Calculated properties

With r²SCAN, we obtain for the perfect screw dislocation in AlAs (F-43m) (Burgers vector 1/2⟨110⟩, line along ⟨110⟩, core structure: glide set, reconstructed with a double period, dipole array with cores 20 Å apart) (remark: the same calculation in HSE06 missed its lab check) a highest filled level above the bulk valence band (with a bulk gap of 1.81 eV) of 0.23 eV and a lowest empty level above the bulk valence band (with a bulk gap of 1.81 eV) of 1.44 eV.
Calculations on molybdenum at the titanium position (MoTi) in tetragonal SrTiO3 (I4/mcm) (charge +1, spin 1/2, about C1 symmetry, nucleus: O with 1 Ti at 1.93 Å, 1 Mo at 2.00 Å and 2 Sr at 2.70 to 2.76 Å, 2.0 Å from the atom with the most spin) with r2SCAN on HSE06 geometries (remark: some of the distortion may be the host's own; in a test radical the isotropic part was over 25% off the all-electron value) yield an isotropic ¹⁷O hyperfine coupling a of -2.13 MHz and an axial ¹⁷O hyperfine coupling b (A∥ = a + 2b) of -4.61 MHz.
Calculations on Pd_Al in Al3Ti(110) (Al termination, depth 4.0 Å) with rev-vdW-DF2 (remark: this method missed its lab check on pure metals) yield a substitution energy (Pd taken from solid Pd, Al returned to solid Al) of 0.51 eV.
Calculations on the reaction N2H4(g) + CH3* → N2H3* + CH4(g) (exchange with a surface group; the molecule's H atom bonds to the surface group's C atom, and the rest of the molecule stays on the surface) at a surface Ga atom on otherwise clean GaN(10-10) (a neighbouring N bears H, 1.32 nm² cell) with RPBE//r2SCAN+rVV10 (remark: not checked against measurements) yield an adsorption energy before reaction (negative if bound) of -1.21 eV, a reaction energy (from the separated reactants to the separated products) of -0.47 eV, a reaction energy (from the separated reactants to the adsorbed products, before desorption) of -0.35 eV and a desorption energy of the gaseous product of -0.12 eV.
Calculations on the band of the Si-O stretch of OH bonded to Si (mixed with the bend of OH bonded to Si; the lower in wavenumber of 2 such; one mode per cell) at the reacting site after the step O-H* + Ru(EtCp)(dmpd) → O-Ru(dmpd)* + EtCpH (dmpd = 2,4-dimethylpentadienyl) on α-cristobalite SiO2(101) with 4.9 single silanols per nm² (1.6 nm² cell) with r2SCAN+rVV10 (remark: not checked against measurements; the product may have lower forms) yield an infrared intensity (per cell, field normal to the surface) of 100 km/mol.
With r²SCAN, we obtain for an O atom (bonded to 1 Ga and 3 Zn; 2.64 Å from the defect) at interstitial H (charge +1; as a hydroxyl; nearest metals Ga at 2.2 Å, Ga at 2.4 Å, Zn at 2.5 Å, Zn at 2.7 Å and Zn at 2.9 Å) in amorphous Ga-Zn oxide (Ga:Zn = 1:2) (remark: such values missed their lab check; a learned potential made the glass) a quadrupole coupling C_Q of ¹⁷O of -3.15 MHz and a field-gradient asymmetry η of 0.40.
Calculations on the nitrogen–nitrogen complex (NO–NO) in rock-salt MgO (charge +2, D2h symmetry, local vibrational mode: the 2nd highest of 2) with PBEsol at r2SCAN's lattice (remark: its lab check passed, but had no case like this) yield a harmonic wavenumber of 734 cm-1.
Calculations on an O atom (bonded to 4 In; 3.27 Å from the defect) at interstitial H (charge -1; as H on metal; nearest metals In at 1.8 Å, In at 2.1 Å, Zn at 3.0 Å, In at 3.1 Å and In at 3.4 Å) in amorphous In-Ga-Zn oxide (In:Ga:Zn = 4:1:1) with HSE06 on r2SCAN geometries (remark: such values missed their lab check; a learned potential made the glass; usually not the lowest form at this charge) yield a quadrupole coupling C_Q of ¹⁷O of 2.49 MHz.
Calculations on Ge–O bond cleavage in Ge(OH)-OGeOH (a cluster model of GeO) by OH⁻ in aqueous solution (microsolvated by 3 extra waters, 1 mol/L etchant, associative route) with LC-ωPBE-D3(BJ)/SMD//B3LYP-D4 (remark: this method missed its lab check; the change with temperature is unreliable) yield a log10 of the Eyring rate per bond in s⁻¹ (80 °C, 1 mol/L of etchant) of 1.7.
With rev-vdW-DF2, we obtain for SiH3N(CH3)2* → SiH2N(CH3)2* + H* on a CoSi(100) slab (Co/Si-terminated) with a preadsorbed Cp coverage of 1.9 nm⁻² (cell cross-section 1.56 nm^2) (remark: this method missed its lab check on clean surfaces' barriers; it may split as it lands) an activation barrier from the adsorbed reactant of 0.04 eV.
With HSE06 on r2SCAN geometries, we obtain for an O atom (bonded to 2 In and 2 Zn; 2.83 Å from the defect) at an O vacancy holding one H (charge -1; as H on metal; the missing O was bonded to 4 Zn; nearest metals Zn at 1.6 Å, Zn at 1.6 Å, Zn at 1.8 Å, Zn at 2.1 Å and Zn at 3.3 Å) in amorphous In-Zn oxide (In:Zn = 1:2) (remark: such values missed their lab check; a learned potential made the glass; it may ionize in a larger cell; metals trap two of the electrons, and in HSE06 such forms are almost never as stable as charge +1) a quadrupole coupling C_Q of ¹⁷O of 2.66 MHz.
With HSE06 ΔSCF on r2SCAN+rVV10 geometries, we obtain for a C atom (in C6H18N3Ti; bonded to 3 H and N; C-N 1.46 Å) of the adsorbed product of the step Ti(NMe2)4 → Ti(NMe2)3* + NMe2* on pristine AlN(10-10) (1.08 nm⁻² coverage) (remark: its lab check passed, but had no case like this; the product may have lower forms) a core-level C 1s binding energy (from the vacuum level of the adsorbate-free surface, calibrated to one measured line) of 290.25 eV.
With PBEsol, we obtain for ZrO2 (polar orthorhombic Pca2₁) doped with Ba on 6.25% of the cation sublattice and charge-balanced by vacancies on 3.12% of O sites (coherent with the (001) plane of the polar phase at -2% biaxial strain, in its own most stable orientation, one SQS supercell (Zr30Ba2O62)) (remark: not checked against measurements) an energy relative to the polar Pca21 film of -21.4 meV per formula unit.
With HSE06 on r2SCAN geometries, we obtain for a Zn atom (bonded to 4 O; 2.37 Å from the defect) at interstitial H (charge +1; as a hydroxyl; nearest metals Zn at 2.4 Å, Zn at 2.4 Å, In at 2.7 Å, In at 2.9 Å and Ga at 3.0 Å) in amorphous In-Ga-Zn oxide (In:Ga:Zn = 3:1:1) (remark: such values missed their lab check; a learned potential made the glass) a quadrupole coupling C_Q of ⁶⁷Zn of 7.2 MHz.
Calculations on the second transition state in the aqueous cleavage of the Si-C bond of SiF3-CH2Si(OH)3 (a cluster model of SiC or SiCO) by water (3 further explicit waters, in pure water, associative path; at this point: Si-C breaks and 2 H transfers) with B3LYP-D4/C-PCM yield a Si-C distance (bond to the leaving group) of 1.962 Å and a magnitude of the imaginary frequency of 188 cm-1.
Calculations on the niobium–nitrogen complex (NbZr–NO) in monoclinic ZrO2 (P2_1/c) (ground-state configuration in each charge state) with DD-r2SCAN (remark: the supercell may bias an open shell's anisotropy; not checked against measurements) yield a slope of the formation energy with tensile biaxial strain in the (001) plane (charge -1, Fermi level at the valence band top) of -12 meV/% and a slope of the formation energy with tensile strain under uniaxial stress along [100] (charge -1, Fermi level at the valence band top) of -42 meV/%.